When a Mg–F defect pair (Mg_Hf–F_O) in baddeleyite-type hafnia (charge 0, spin 1/2, on the O site with 3 Hf at a mean 2.08 Å, about C1 symmetry, nucleus: O with 3 Hf at 2.04 to 2.18 Å, 2.64 Å from the atom with the most spin) is calculated with r²SCAN on HSE06 geometries (remark: this charge is never the stable one; the sign means little, as η is near 1), the e²qQ/h for ¹⁷O is 1.43 MHz.
We ran r²SCAN on HSE06 geometries on an Y–Sc defect pair (Y_Zr–Sc_Hf) in ordered Hf0.5Zr0.5O2 (space group Pc, No. 7) (polar orthorhombic phase, Hf and Zr in alternate (001) planes, charge -1, spin 1/2, about C1 symmetry, nucleus: O with 1 Sc at 2.12 Å, 1 Hf at 2.17 Å and 1 Y at 2.37 Å, with the most spin) (remark: this charge is never the stable one) and found that its e²qQ/h for ¹⁷O is -11.8 MHz and its spin-up minus spin-down electron count in the atom's Voronoi cell is 0.685 electrons.
We ran r²SCAN on HSE06 geometries on a La–Al defect pair (La_Hf–Al_Si) in zircon-type hafnium silicate (charge -1, spin 1/2, about C1 symmetry, nucleus: O with 1 Al at 1.69 Å, 1 Hf at 2.02 Å and 1 La at 2.35 Å, 2.47 Å from the atom with the most spin) and found that its e²qQ/h for ¹⁷O is 2.75 MHz and its spin-up minus spin-down electron count in the atom's Voronoi cell is 0.133 electrons.
When a Ta–N defect pair (Ta_Zr–N_O) in m-zirconium dioxide (charge -1, spin 1/2, on the O site with 4 Zr at a mean 2.21 Å, about C1 symmetry, nucleus: O with 3 Zr at 2.15 to 2.28 Å and 1 Ta at 2.26 Å, 2.26 Å from the atom with the most spin) is calculated with r²SCAN on HSE06 geometries, the e²qQ/h for ¹⁷O is 0.76 MHz and the spin-up minus spin-down electron count in the atom's Voronoi cell is 0.029 electrons.
We ran r²SCAN on HSE06 geometries on Ga-site Co in IGZO (space group P2/m, No. 10) (Ga and Zn ordered in rows, charge -1, spin 3/2, about Cs symmetry, nucleus: O with 1 Co at 2.02 Å and 3 In at 2.16 to 2.19 Å, 2.02 Å from the atom with the most spin) and found that its e²qQ/h for ¹⁷O is 0.49 MHz and its spin-up minus spin-down electron count in the atom's Voronoi cell is 0.057 electrons.
When a S–Mg defect pair (S_O–Mg_Ga) in β-gallium(III) oxide (space group C2/m, No. 12) (charge 0, spin 1/2, on the O site with 3 Ga at a mean 1.91 Å and the Ga site with 6 O at a mean 2.00 Å, about C1 symmetry, nucleus: O with 3 Ga at 1.86 to 2.03 Å and 1 Mg at 2.14 Å, 2.98 Å from the atom with the most spin) is calculated with DD-PBE0 on HSE06 geometries (remark: this charge is never the stable one; the sign means little, as η is near 1), the e²qQ/h for ¹⁷O is 3.14 MHz.
We ran r²SCAN on HSE06 geometries on a vacancy–Ga defect pair (Va_O–Ga_Al) in alpha-aluminum oxide (space group R-3c, No. 167) (charge -1, spin 1/2, about C1 symmetry, nucleus: O with 4 Al at 1.85 to 2.01 Å, 2.95 Å from the atom with the most spin) and found that its e²qQ/h for ¹⁷O is 2.34 MHz and its spin-up minus spin-down electron count in the atom's Voronoi cell is 0.031 electrons.
When a Cu–Ga defect pair (Cu_i–Ga_Si) in α-quartz silica (charge -1, spin 1/2, about C1 symmetry, nucleus: O with 2 Si at 1.62 Å, 3.0 Å from the atom with the most spin) is calculated with r²SCAN on HSE06 geometries (remark: this charge is never the stable one), the e²qQ/h for ¹⁷O is -5.39 MHz and the spin-up minus spin-down electron count in the atom's Voronoi cell is 0.022 electrons.